First-principles data

- the aqueous conversion of [Sr(C2H4O7P2)(H2O)5]²⁻ (distorted square antiprismatic, singlet, ligand bound by 1 alcohol OH and 2 phosphoryl O, protonated at coordinated alcohol O) to [Sr(C2H4O7P2)(H2O)3]²⁻ (octahedral, singlet, ligand bound by 3 phosphoryl O, protonated at alcohol O), balanced by liquid water; ligand, in any protonation state: 1-hydroxyethane-1,1-diphosphonate: LC-ωPBE-D3(BJ)/SMD//B3LYP-D4 with no outer waters (remark: not checked against measurements) standard Gibbs energy difference (products − reactants) at 25 °C 5.1 kJ/mol
- aqueous half-reaction [RuOF4(OH)]⁻ + 2 H⁺ + 2 e⁻ ⇌ [RuF4(OH)(H2O)]⁻: ωB97M-V/SMD//B3LYP-D4 with 12 explicit outer waters (remark: the method's mean absolute error on like measurements is 0.19 V; a closed shell was kept, though an open one is lower) standard electrode potential vs SHE 1.92 V
- amorphous SiO2 with 2.1 OSiMe3/nm² and 2.1 OH/nm², band of the symmetric C-H stretch of CH3 bonded to Si (9 modes per cell), in-plane cell area of 1.5 nm²: r²SCAN+rVV10 (remark: such values missed their lab check in r2SCAN+rVV10; one small patch, and a learned potential made the glass) harmonic vibrational frequency of the band's lowest mode 3009 1/cm, position of the band's highest-lying mode in the harmonic approximation 3016 1/cm
- dissociative electron capture by gaseous SbOCl2 to give SbCl2⁻ and atomic oxygen: B2GP-PLYP-D3(BJ)//ωB97X-D3(BJ) (remark: not checked against measurements; a ground state's spin is unsure) reaction threshold energy from thermochemistry at 0 K 1.02 eV
- combined attack of HF(aq) and H3O⁺(aq) that cleaves the Si–N bond in silicon nitride modeled as the cluster Si(NH2)3-NHSiH3, 3 more waters included explicitly, 1 mol dm⁻³ etchant with its components already associated, proceeds associatively: ωB97M-V/C-PCM//B3LYP-D4 (remark: this method missed its lab check; probably overstates the barrier, as another protonated group would leave first; another path, with a much lower barrier, may be taken instead; ωB97M-V's Si-N barriers are far below those from measured etch rates) Δ‡G at 25 °C (greatest increase from the reactants or any preceding local minimum) 55.1 kJ/mol, lg(k/s⁻¹) per bond from Eyring theory at 25 °C and c(preassociated etchant) = 1 mol/L 3.1
- Sb-substituted Mo(110) with 25% Sb in the first atomic layer: r²SCAN+rVV10 (remark: the added element's arrangement is assumed) first moment of the d-projected DOS of top-layer Mo, relative to the Fermi level -0.26 eV
- gaseous WF(OH), name: fluoro(hydroxo)tungsten: r²SCAN-D4//ωB97X-D3(BJ) (remark: not checked against measurements; a ground state's spin is unsure) vertical ionization energy 7.30 eV, AIE 7.24 eV, vertical electron affinity EA_v 0.79 eV, adiabatic electron affinity EA_ad 0.84 eV
- amorphous indium gallium oxide with an atomic In:Ga ratio of 1:1, In atom (neighbours O at 2.04, 2.08, 2.09, 2.22 and 2.29 Å; nearest metal Ga at 3.24 Å; 5.14 Å from the defect) at an O vacancy (charge +1; the missing O was bonded to 3 Ga; nearest metals Ga at 2.0 Å, Ga at 2.0 Å, Ga at 2.4 Å, In at 3.4 Å and Ga at 3.7 Å): r2SCAN meta-GGA (remark: not checked against measurements; a learned potential made the glass; it may ionize in a larger cell; this method's Ga and In couplings were 30 to 70% too small in two measured radicals; the isotropic part lacks core polarization; this form is never the stable one in HSE06) A_iso(¹¹⁵In) 324 MHz, smallest-magnitude principal value of the ¹¹⁵In hyperfine tensor 320 MHz, principal hyperfine parameter Aii of ¹¹⁵In (second largest in magnitude) 321 MHz, largest-magnitude eigenvalue of the In-115 hyperfine matrix 332 MHz
- the gas-phase dissociative electron attachment e⁻ + AsCl2(NEtMe) → AsCl2 + NEtMe⁻: B2GP-PLYP-D3(BJ)//ωB97X-D3(BJ) (remark: not checked against measurements) reaction threshold energy from thermochemistry at 0 K 2.02 eV
- trinickel aluminide (Ni3Al) (Pm-3m), interstitial hydrogen (H_i) diffusion: RPBE on rescaled r²SCAN geometries (remark: not checked against measurements; run without spin, though r2SCAN would give the crystal moments) migration energy for three-dimensional diffusion excluding zero-point energy 1.05 eV, ZPE-corrected 3D migration barrier (ZPE from r2SCAN) 1.09 eV
- aqueous cleavage of the Hf-N bond of Hf(NH2)3-NHHf(NH2)3 (a cluster model of a nitrogen-rich nitride of Hf) by HF with H3O⁺, 3 additional explicit water molecules, 1 M preassociated etchant, incoming ligand binds to the metal first: LC-ωPBE-D3(BJ)/SMD//B3LYP-D4 (remark: this method missed its lab check; the metal has fewer neighbors than in many solids, so may react far more easily than its film; the metal may hold too few waters; ωB97M-V's barriers on metals are below measured ones; forms with a further bridge, which can be much lower, were left out) Δ‡G at 25 °C (greatest increase from the reactants or any preceding local minimum) 46.6 kJ/mol, lg(k/s⁻¹) per bond from Eyring theory at 25 °C and c(preassociated etchant) = 1 mol/L 4.6
- shorted AlN thin-film capacitor (wurtzite structure, (0001) orientation) with TiB2(0001) electrodes terminated by boron, monodomain ferroelectric 8 cation layers thick, AlB2-type TiB2 constrained to its in-plane lattice, abrupt interfaces: TASK on r²SCAN+rVV10 geometries (remark: the same calculation in HSE06 missed its lab check) electron SBH at the interface on the tail side of the polarization vector 2.78 eV, conduction-band offset from the electrode Fermi level (P toward the interface) 4.12 eV, Φp (P pointing away from the interface) 3.26 eV, hole barrier height for polarization directed toward the interface 1.92 eV
- low-density amorphous InGaZnO4 (4.75 g/cm³), O atom (bonded to 1 In and 2 Ga; 2.99 Å from the defect) at an O vacancy holding one H (charge -1; as H on metal; the missing O was bonded to 1 In, 1 Ga and 1 Zn; nearest metals In at 2.0 Å, Zn at 2.0 Å, Ga at 2.0 Å, Ga at 3.0 Å and Zn at 3.7 Å): LAK on r²SCAN geometries (remark: such values missed their lab check; a learned potential made the glass; it may ionize in a larger cell; metals trap two of the electrons, and in HSE06 such forms are almost never as stable as charge +1) ¹⁷O quadrupolar coupling constant C_Q 4.60 MHz
- cobalt disilicide (CoSi2) (Fm-3m), CaF2-type, under uniaxial tensile stress along [100]: r2SCAN meta-GGA (remark: run without spin, though a magnetic state lies lower at the highest stress) separation of the neighboring silicon atoms pulled apart most under tensile loading to 12.5% strain 2.988 angstrom
- gas-phase reaction Al(N(CH3)2)2(acac) → Al(N(CH3)2)2 + acac, acac: acetylacetonate: rev-vdW-DF2//PBE0-D3(BJ) (remark: not checked against measurements) ΔrH(298 K) 534.7 kJ/mol
- gaseous TiF2, name: titanium difluoride: B2GP-PLYP-D3(BJ)//ωB97X-D3(BJ) (remark: not checked against measurements) AIE 7.89 eV, adiabatic electron affinity EA_ad 0.99 eV, anion VDE 1.03 eV
- Zn-Zr co-doped wurtzite AlN with 12.5% Zn and 12.5% Zr on the cation sites, zero stress, single Al36Zn6Zr6N48 SQS, monodomain state: DFT-LDA (remark: not checked against measurements) elastic tensor component C11 333 GPa, elastic tensor component C12 152 GPa, elastic tensor component C13 127 GPa, elastic tensor component C33 264 GPa, elastic tensor component C44 96 GPa
- bixbyite indium oxide (Ia-3), fluorine interstitial, charge 0, spin 1/2, about C1 symmetry, nucleus: In with 6 O at 2.16 to 2.26 Å and 1 F at 2.17 Å, 2.17 Å from the atom with the most spin: r²SCAN on HSE06 geometries (remark: the isotropic part lacks core polarization) indium-115 isotropic HFC constant -68.6 MHz, axial hyperfine parameter b for indium-115 (with A∥ = a + 2b) -1.15 MHz
- Si3N4 on polar GaN surfaces, Ga atom (bonded to 3 N at 1.86 to 1.88 Å; 0.0 Å from the defect's centre; 1.1 Å into the GaN from the interface at the Ga face (0001) of GaN) at a Ga dangling bond (backed by three N) (charge +1; 1.1 Å into the GaN from the interface at the Ga face (0001) of GaN) in a stack: HSE06 ΔSCF (remark: atoms' shifts narrowly missed their lab check; one small model of the interface) Ga 2p core-level shift (CLS) referenced to the same atom in the defect-free cell 1.41 eV
- bare ruthenium(0001), reaction Ru(C6H6)(chd) → C12H13Ru* + H* (by C-H scission; Ru(C6H6)(chd) = (benzene)(1,3-cyclohexadiene)ruthenium) at a full inhibitor layer of bis(dimethylamino)dimethylsilane (bound by SiMe2(NMe2)2 → SiC6H17N2* + ½ H2; 1.9 per nm²), 1.57 nm² supercell, gas pressure 10 Pa: transition-state theory on optB88-vdW//r²SCAN+rVV10 (remark: not checked against measurements; an unconfirmed saddle; assumes that the H is carried off; the inhibitors move aside, over an unknown barrier; with estimated vibrations) log10 of net reaction events per site per second at 150 °C, disregarding competing reactions -3.1, log10 of net reaction events per site per second at 250 °C, disregarding competing reactions -2.7, log10 of net reaction events per site per second at 350 °C, disregarding competing reactions -2.5
- β-silicon nitride, pair made of the hydrogen interstitial and the oxygen interstitial, total spin moment of 1 μB in the 0 charge state and 0 μB in the -1 charge state, with a metastable structure in the -1 charge state: HSE06 hybrid DFT (remark: one charge is never the lowest (negative U); such values missed their lab check) effective phonon energy ħΩ in charge state 0, along the 0/-1 configuration coordinate 41 meV, relaxation energy in charge state -1, from the equilibrium geometry of charge state 0 1.58 eV, Huang–Rhys factor S for relaxation in charge state -1 from the geometry of charge state 0 27, effective phonon energy ħΩ in charge state -1, along the 0/-1 configuration coordinate 55 meV, luminescence band width at 0 K for capture of an electron by the defect with charge 0 0.66 eV
- amorphous In-Ga-Zn oxide (In:Ga:Zn = 5:1:6), Zn atom (bonded to 4 O; 2.59 Å from the defect) at interstitial H (charge +1; as a hydroxyl; nearest metals Zn at 2.5 Å, Zn at 2.6 Å, In at 2.6 Å, In at 2.6 Å and In at 2.8 Å): LAK on r²SCAN geometries (remark: such values missed their lab check; a learned potential made the glass) ⁶⁷Zn quadrupolar coupling constant C_Q 20.9 MHz
- anti-Th3P4-type La4Sb3, relaxed using the r2SCAN functional: DFT (PBEsol) (remark: without dispersion, so weakly bound layers or chains may lie too far apart) Fermi velocity averaged over the Fermi surface 2.08 ×10⁵ m/s
- Ge1 Si1 (F-43m), primary knock-on germanium atom, primary knock-on atom with 4 bonds to silicon, 0 K simulation cell of 144 atoms, launched roughly 3° off [100] and 52° from head-on toward a bonded neighbor, launch line passing 1.8 Å from the silicon atom 4.2 Å ahead: r²SCAN molecular dynamics (remark: not checked against measurements; from the kinematics of one head-on collision with a free atom) E_min of H ions to transfer Ed (any surviving defect) 304 eV, E_min of He ions to transfer Ed (any surviving defect) 82.8 eV, E_min of B ions to transfer Ed (any surviving defect) 36.4 eV, E_min of F ions to transfer Ed (any surviving defect) 24.9 eV, E_min of Ar ions to transfer Ed (any surviving defect) 17.9 eV, E_min of As ions to transfer Ed (any surviving defect) 16.4 eV